Simulation summary

[r²SCAN+rVV10] single W adatom on Ru(0001) with 0.25 ML Ta substituted into the top layer (remark: the added element's arrangement is assumed): nearest-neighbor Ru distance at the lowest-energy site = 2.33 Å, adsorption height at the most stable site, measured from the clean surface's topmost atom = 1.64 Å, Bader partial charge at the energetically preferred site = 0.44 e, size of the adatom's Hirshfeld spin moment at its lowest-energy binding site = 0.00 Bohr magnetons